RPBE//rev-vdW-DF2 predicts that the Si-terminated RhSi(011) surface (MnP type, axes b < a < c) with adsorbed F atoms (periodic surface cell of 1.58 square nanometres) (remark: not checked against measurements; the surface itself rearranges; lies above a mixture of thinner and denser layers in rev-vdW-DF2) has a mean formation energy per adsorbate (7.6 per nm², against F2(g)) of -3.52 eV.
RPBE//rev-vdW-DF2 gives an adlayer of atomic H on Al/Co-terminated CoAl(110) (0.91 nm² cell) (remark: not checked against measurements) a mean formation energy per adsorbate (1.1 per nm², against H2(g)) of -0.60 eV, a mean formation energy per adsorbate (4.4 per nm², against H2(g)) of -0.59 eV, a mean formation energy per adsorbate (6.6 per nm², against H2(g)) of -0.57 eV, a mean formation energy per adsorbate (8.8 per nm², against H2(g)) of -0.55 eV, a mean formation energy per adsorbate (13.2 per nm², against H2(g)) of -0.40 eV and a mean formation energy per adsorbate (15.4 per nm², against H2(g)) of -0.34 eV.
r²SCAN+rVV10//rev-vdW-DF2 predicts that an adlayer of CHC on the Si-terminated (110) surface of Mo$_5$Si$_3$ (periodic surface cell of 1.01 square nanometres) (remark: not checked against measurements; the surface itself rearranges; lies above a mixture of thinner and denser layers in rev-vdW-DF2) has a mean formation energy per adsorbate (6.0 per nm², against CH4(g) and H2(g)) of 3.69 eV.
optB88-vdW//rev-vdW-DF2 gives SiF-covered Ni/Si-terminated NiSi(010) (b < a < c setting) (periodic surface cell of 1.16 square nanometres) (remark: not checked against measurements; the surface itself rearranges; at best metastable in rev-vdW-DF2; a forced packing, past saturation) a mean formation energy per adsorbate (13.9 per nm², against HF(g), SiH4(g) and H2(g)) of -1.13 eV.
r²SCAN+rVV10//rev-vdW-DF2 gives a layer of adsorbed CH$_3$CH(CH$_3$)O on the Al-terminated γ-TiAl(110) slab (periodic surface cell of 1.37 square nanometres) (remark: not checked against measurements; the surface itself rearranges; at best metastable in rev-vdW-DF2; may be far too high, as forms that rebuild the surface were set aside; the slab's lower magnetic state isn't used) a mean formation energy per adsorbate (8.8 per nm², against CH4(g), H2O(g) and H2(g)) of 3.22 eV.
r²SCAN+rVV10//rev-vdW-DF2 predicts that acetylacetonate adsorbates on rhodium (211) (1.78 nm² cell, acac: acetylacetonate) (remark: not checked against measurements; the slab's lower magnetic state isn't used) has a mean formation energy per adsorbate (0.6 per nm², against CH4(g), H2O(g) and H2(g)) of 3.96 eV, a mean formation energy per adsorbate (1.1 per nm², against CH4(g), H2O(g) and H2(g)) of 3.93 eV, a mean formation energy per adsorbate (1.7 per nm², against CH4(g), H2O(g) and H2(g)) of 4.00 eV, a mean formation energy per adsorbate (2.2 per nm², against CH4(g), H2O(g) and H2(g)) of 3.99 eV, a mean formation energy per adsorbate (2.8 per nm², against CH4(g), H2O(g) and H2(g)) of 4.37 eV and a mean formation energy per adsorbate (3.4 per nm², against CH4(g), H2O(g) and H2(g)) of 4.72 eV.
rev-vdW-DF2 predicts that the SiH$_3$-covered Si-terminated (10-11) surface of hexagonal MoSi$_2$ (periodic surface cell of 1.07 square nanometres) (remark: not checked against measurements; at best metastable in rev-vdW-DF2) has a mean formation energy per adsorbate (4.7 per nm², against SiH4(g) and H2(g)) of -0.52 eV, a mean formation energy per adsorbate (5.6 per nm², against SiH4(g) and H2(g)) of -0.46 eV and a mean formation energy per adsorbate (6.6 per nm², against SiH4(g) and H2(g)) of -0.38 eV.
RPBE//rev-vdW-DF2 predicts that an adlayer of CN on Al-terminated Al3Ta(110) (1.4 nm² cell) (remark: not checked against measurements; the surface itself rearranges; lies above a mixture of thinner and denser layers in rev-vdW-DF2) has a mean formation energy per adsorbate (2.9 per nm², against CH4(g), NH3(g) and H2(g)) of 2.66 eV.